DFT results

Within LDA on r²SCAN+rVV10 geometries, the 6-cation-layer free-standing (100) slab of C2/m θ-Al2O3 (hkl for a 11.8 × 2.9 × 5.6 Å cell, 2×1 in-plane cell, +3 H2O per face per 33 Å²) (remark: not checked against measurements) is found to have an energy relative to bulk corundum (α phase, R-3c) and isolated H2O at 0 K of 6.6 meV per cation and an energy of the crystal that it was cut from relative to the bulk α (corundum, R-3c) phase of 127.8 meV per cation.